r²SCAN+U+rVV10 predicts that TlCu(CO3)(OH) [P63/m] has a net spin moment of 0.12 μB/atom.
r²SCAN+U gives La₄NiCo₃O₁₂ [P-1] a net spin moment of 0.35 μB/atom.